Computed values

According to PBE, the neutral point defect V<sub>Fe</sub> in half-Heusler niobium iron antimonide (24-atom supercell) (remark: doubtful: the moment doesn't fit the electron count, so bands are partly filled on this k-mesh) has a net μ<sub>spin</sub> per cell of 1.699 Bohr magnetons and a maximum local spin moment of 0.202 Bohr magnetons.